DFT results

Calculations on Hf(NH2)F4 on Hf/N-terminated HfN(100) with rev-vdW-DF2 yield an adsorbate N–H bond length of 1.02 Å.